With r²SCAN with HSE06 band edges, we obtain for the point defect W_{Ta} in F1 O3 Ta1 Zn1 (space group P-1, No. 2) a ZPL energy for hole capture by the 0 charge state of 4.26 eV, a Franck-Condon shift dFC for capture of a hole by a center of charge 0 of 1.40 eV, an avg. phonon energy (h⁺ capture at q = 0) of 67 meV, a classical hole capture barrier (q = 0) of 1.46 eV, a peak emission energy Eem for hole capture at charge 0 (if radiative) of 2.86 eV and a photoluminescence linewidth at 300 K for recombination of a valence-band hole with the defect in charge state 0 of 0.78 eV. Calculations on the point defect Nb_{Zr} in baghdadite (Ca3ZrSi2O9) with r²SCAN with HSE06 band edges yield a ZPL energy for hole capture by the 0 charge state of 4.14 eV, a Franck-Condon shift dFC for capture of a hole by a center of charge 0 of 1.27 eV, an avg. phonon energy (h⁺ capture at q = 0) of 73 meV, a Huang–Rhys factor (lower bound) for hole capture in the 0 charge state of 17.3, a classical hole capture barrier (q = 0) of 1.62 eV and a peak emission energy Eem for hole capture at charge 0 (if radiative) of 2.87 eV. Calculations on interstitial Li in Ba3(PO4)2 (space group R-3m) with r²SCAN with HSE06 band edges (remark: further charges may be stable) yield a ZPL energy for hole capture by the 0 charge state of 6.24 eV, a Franck-Condon shift dFC for capture of a hole by a center of charge 0 of 0.71 eV, an avg. phonon energy (h⁺ capture at q = 0) of 51 meV, a Huang–Rhys factor (lower bound) for hole capture in the 0 charge state of 13.8, a classical hole capture barrier (q = 0) of 10.79 eV and a peak emission energy Eem for hole capture at charge 0 (if radiative) of 5.53 eV. With r²SCAN+rVV10 with HSE06 band edges, we obtain for the point defect Nb_{Te} in O7 S1 Te2 (space group Pmn2_1, No. 31) (remark: further charges may be stable) a ZPL energy for hole capture by the -1 charge state of 2.83 eV, a Franck-Condon shift dFC for capture of a hole by a center of charge -1 of 1.44 eV, an avg. phonon energy (h⁺ capture at q = -1) of 41 meV, a classical hole capture barrier (q = -1) of 0.34 eV, a peak emission energy Eem for hole capture at charge -1 (if radiative) of 1.39 eV and a photoluminescence linewidth at 300 K for recombination of a valence-band hole with the defect in charge state -1 of 0.70 eV. With r²SCAN with HSE06 band edges, we obtain for the point defect Mg_{Ho} in holmium tantalate (space group C2/c, No. 15) a ZPL (e⁻ capture at q = 0) of 4.84 eV, a relaxation energy for electron capture in charge state 0 of 1.43 eV, an average phonon energy for electron capture in charge state 0 of 44 meV, a Huang–Rhys factor S (lower bound, electron capture, q = 0) of 32.6, a configuration-coordinate crossing-point barrier for electron capture by the 0 charge state of 2.03 eV and a luminescence band maximum for radiative capture of an electron by the defect with charge 0 of 3.41 eV. With r²SCAN with HSE06 band edges, we obtain for the point defect Nb_{Hf} in Ca2 Hf1 O6 Zr1 (space group P2_1/c, No. 14) (remark: further charges may be stable) a ZPL energy for hole capture by the 0 charge state of 4.57 eV, a Franck-Condon shift dFC for capture of a hole by a center of charge 0 of 1.01 eV, an avg. phonon energy (h⁺ capture at q = 0) of 83 meV, a peak emission energy Eem for hole capture at charge 0 (if radiative) of 3.56 eV and a photoluminescence linewidth at 300 K for recombination of a valence-band hole with the defect in charge state 0 of 0.71 eV. With r²SCAN with HSE06 band edges, we obtain for the point defect Nb_{Zr} in strontium zirconate (space group Pnma, No. 62) (remark: further charges may be stable) a ZPL energy for hole capture by the 0 charge state of 4.51 eV, a Franck-Condon shift dFC for capture of a hole by a center of charge 0 of 0.97 eV, an avg. phonon energy (h⁺ capture at q = 0) of 84 meV, a peak emission energy Eem for hole capture at charge 0 (if radiative) of 3.55 eV and a photoluminescence linewidth at 300 K for recombination of a valence-band hole with the defect in charge state 0 of 0.70 eV. Calculations on the point defect Bi_{Mo} in 2H-molybdenum disulfide (space group P6_3/mmc, No. 194) with DD-RSH-CAM (remark: further charges may be stable) yield a ZPL (e⁻ capture at q = 0) of 1.04 eV, a relaxation energy for electron capture in charge state 0 of 0.03 eV, a luminescence band maximum for radiative capture of an electron by the defect with charge 0 of 1.01 eV and a PL FWHM (300 K, electron capture, initial charge 0) of 0.10 eV. With r²SCAN with HSE06 band edges, we obtain for the point defect Ni_{In} in Ba1 In2 O4 (space group P2_1/m, No. 11) (site 2e at 0.84 0.25 0.89) a ZPL (e⁻ capture at q = +1) of 2.20 eV, a relaxation energy for electron capture in charge state +1 of 1.08 eV, an average phonon energy for electron capture in charge state +1 of 59 meV, a Huang–Rhys factor S (lower bound, electron capture, q = +1) of 18.3, a configuration-coordinate crossing-point barrier for electron capture by the +1 charge state of 0.29 eV and a luminescence band maximum for radiative capture of an electron by the defect with charge +1 of 1.13 eV. With r²SCAN with HSE06 band edges, we obtain for the point defect Fe_{Te} in γ-tellurium dioxide a ZPL (e⁻ capture at q = 0) of 2.98 eV, a relaxation energy for electron capture in charge state 0 of 1.28 eV, an average phonon energy for electron capture in charge state 0 of 76 meV, a luminescence band maximum for radiative capture of an electron by the defect with charge 0 of 1.70 eV and a PL FWHM (300 K, electron capture, initial charge 0) of 0.78 eV. With r²SCAN with HSE06 band edges, we obtain for Nb on Bi's site in BiNbO4 (space group P-1) (site 2i at 0.22 0.17 0.13) a ZPL energy for hole capture by the +1 charge state of 3.24 eV, a Franck-Condon shift dFC for capture of a hole by a center of charge +1 of 0.60 eV, an avg. phonon energy (h⁺ capture at q = +1) of 67 meV, a classical hole capture barrier (q = +1) of 2.93 eV, a peak emission energy Eem for hole capture at charge +1 (if radiative) of 2.64 eV and a photoluminescence linewidth at 300 K for recombination of a valence-band hole with the defect in charge state +1 of 0.51 eV. With r²SCAN with HSE06 band edges, we obtain for S on O's site in ZnC2O4 (space group P21/c) (site 4e at 0.2 0.2 0.82) (remark: further charges may be stable) a ZPL (e⁻ capture at q = +1) of 4.21 eV, a relaxation energy for electron capture in charge state +1 of 0.66 eV, an average phonon energy for electron capture in charge state +1 of 86 meV, a luminescence band maximum for radiative capture of an electron by the defect with charge +1 of 3.55 eV and a PL FWHM (300 K, electron capture, initial charge +1) of 0.58 eV.